Task: estimate the r²SCAN result for spinel MgS$_4$Y$_2$ [No. 227].
Answer: Y 4d electron count per atom (filled states) 1.7, S 3p electron count per atom (filled states) 5.0 and centre of gravity of the occupied S 3p states with respect to the top of the valence band -1.59 eV

Q: What does r2SCAN+rVV10 give for As$_3$Ba$_8$I$_4$Rh [No. 166]?
A: The Ba 5p electron count per atom (filled states) is 6.0, the centre of gravity of the occupied Ba 5p states with respect to the top of the valence band is -12.82 eV, the Rh 4d electron count per atom (filled states) is 9.2, the centre of gravity of the occupied Rh 4d states with respect to the top of the valence band is -0.38 eV, the As 4s electron count per atom (filled states) is 1.8 and the centre of gravity of the occupied As 4s states with respect to the top of the valence band is -8.26 eV.

Q: What does r2SCAN+U give for AgNiInF6 [P-31c]?
A: The In 5p electron count per atom (filled states) is 0.5, the centre of gravity of the occupied In 5p states with respect to the top of the valence band is -5.18 eV, the F 2p electron count per atom (filled states) is 5.6 and the centre of gravity of the occupied F 2p states with respect to the top of the valence band is -4.27 eV.

Task: estimate the r²SCAN result for SrLaAu2Ge2 [Imm2].
Answer: Ge 4s electron count per atom (filled states) 1.6, centre of gravity of the occupied Ge 4s states with respect to the Fermi energy -8.36 eV, Ge 4p electron count per atom (filled states) 3.4 and centre of gravity of the occupied Ge 4p states with respect to the Fermi energy -2.26 eV

Q: What does r2SCAN+rVV10 give for As$_2$Se$_4$Sr [No. 1]?
A: The As 4s electron count per atom (filled states) is 1.8, the centre of gravity of the occupied As 4s states with respect to the top of the valence band is -10.50 eV, the As 4p electron count per atom (filled states) is 2.9, the Se 4p electron count per atom (filled states) is 4.6 and the centre of gravity of the occupied Se 4p states with respect to the top of the valence band is -2.25 eV.

Task: estimate the r2SCAN+rVV10 result for Ag$_3$NbS$_2$Te$_2$ [No. 35].
Answer: Ag 4d electron count per atom (filled states) 9.8, centre of gravity of the occupied Ag 4d states with respect to the top of the valence band -4.28 eV, Nb 4d electron count per atom (filled states) 4.1, centre of gravity of the occupied Nb 4d states with respect to the top of the valence band -3.21 eV, Te 5s electron count per atom (filled states) 1.8 and centre of gravity of the occupied Te 5s states with respect to the top of the valence band -11.21 eV

Q: What does r²SCAN give for Hf$_2$InPd$_9$ [No. 123]?
A: The In 5p electron count per atom (filled states) is 1.9 and the centre of gravity of the occupied In 5p states with respect to the Fermi energy is -3.73 eV.

Q: What does r²SCAN give for La$_2$Mg$_6$Sc [No. 191]?
A: The La 5d electron count per atom (filled states) is 3.1, the centre of gravity of the occupied La 5d states with respect to the Fermi energy is -1.31 eV, the La 4f electron count per atom (filled states) is 0.1, the centre of gravity of the occupied La 4f states with respect to the Fermi energy is -0.71 eV, the Sc 3d electron count per atom (filled states) is 2.0 and the centre of gravity of the occupied Sc 3d states with respect to the Fermi energy is -0.94 eV.